DFT results

Compound; Symmetry; System; Functional; Result; experiment
Au3Cd3Ga; R3c; no spin; DFT-r2SCAN; "ρ_calc 12.04 g/cm³; cohesion energy 2.49 eV atom⁻¹; electronic DOS g(EF) 0.31 per eV per atom"; -
ordered Zr0.2Ti0.8N; C2/m; -; DFT-PBE; "ρ_calc 5.78 g/cm³; signed distance to the hull of all other phases (positive above) 33 meV/atom; cohesion energy 7.06 eV atom⁻¹; electronic DOS g(EF) 0.43 per eV per atom"; -
CsCa2InBr6; R3; -; r2SCAN+rVV10; "ρ_calc 3.81 g/cm³; signed distance to the hull of all other phases (positive above) 23 meV/atom; cohesion energy 3.62 eV atom⁻¹"; -
MgNi; Pm-3m; no spin; DFT-r2SCAN; "ρ_calc 5.04 g/cm³; cohesion energy 3.27 eV atom⁻¹; electronic DOS g(EF) 0.72 per eV per atom"; -
Cs4PtCO3; Cm; -; r2SCAN+rVV10; "ρ_calc 5.64 g/cm³; signed distance to the hull of all other phases (positive above) 29 meV/atom; cohesion energy 4.13 eV atom⁻¹"; -
silver sodium nitrite; Cm; -; DFT-r2SCAN; "ρ_calc 3.39 g/cm³; signed distance to the hull of all other phases (positive above) 148 meV/atom; cohesion energy 3.65 eV atom⁻¹"; NaAg(NO2)2 (II, Fdd2): density 3.26 g/cm³ (298 K)
LiMn6Ge4Bi2; Amm2; -; DFT-r2SCAN; "ρ_calc 7.41 g/cm³; cohesion energy 3.16 eV atom⁻¹; electronic DOS g(EF) 0.481 per eV per atom"; -
antiperovskite Mg3AsN; Pm-3m; -; DFT-r2SCAN; "ρ_calc 3.62 g/cm³; signed distance to the hull of all other phases (positive above) -35 meV/atom; cohesion energy 3.45 eV atom⁻¹"; -